{"formula": "ScGe2VSe6", "sg": "Fdd2", "case": "(111) surface", "xc": "PET-MAD", "adsorption energy of whole H2O by a learned potential, which relaxed the structures [eV]": -1.05}
{"formula": "Rh5AgSn2", "sg": "I41/amd", "case": "(102) surface", "xc": "PET-MAD", "adsorption energy of whole H2O by a learned potential, which relaxed the structures [eV]": -0.40}
{"formula": "(40-3) Ti2BC surface", "sg": "C2/m", "xc": "PET-MAD", "adsorption energy of whole H2O by a learned potential, which relaxed the structures [eV]": -1.24}
{"formula": "Hf3SnN2", "sg": "P63/mmc", "case": "(0001) surface", "xc": "PET-MAD", "adsorption energy of whole H2O by a learned potential, which relaxed the structures [eV]": -0.66}
{"formula": "(210) Co2SiP surface", "sg": "P21/c", "xc": "PET-MAD", "adsorption energy of whole H2O by a learned potential, which relaxed the structures [eV]": -0.87}
{"formula": "(0001) Co3Ni surface", "sg": "P63/mmc", "xc": "PET-MAD", "adsorption energy of whole H2O by a learned potential, which relaxed the structures [eV]": -0.55}
{"formula": "Mn2Co8Ir10B", "sg": "R-3m", "case": "(0001) surface", "xc": "PET-MAD", "adsorption energy of whole H2O by a learned potential, which relaxed the structures [eV]": -1.00}
{"formula": "Mn5Al8", "sg": "I4/m", "case": "(231) surface", "xc": "PET-MAD", "adsorption energy of whole H2O by a learned potential, which relaxed the structures [eV]": -0.33}
{"formula": "(110) Mo3Si4 surface", "sg": "I4/mmm", "xc": "PET-MAD", "adsorption energy of whole H2O by a learned potential, which relaxed the structures [eV]": -0.97}
{"formula": "(103) NiPd4Pt8Al surface", "sg": "P4/mbm", "xc": "PET-MAD", "adsorption energy of whole H2O by a learned potential, which relaxed the structures [eV]": -0.71}
{"formula": "(110) CaCu4Au3O12 surface", "sg": "Im-3", "xc": "PET-MAD", "adsorption energy of whole H2O by a learned potential, which relaxed the structures [eV]": -1.02}
{"formula": "(011) Ni26Pt5AuGe29Si2B surface", "sg": "Pm", "xc": "PET-MAD", "adsorption energy of whole H2O by a learned potential, which relaxed the structures [eV]": -0.39}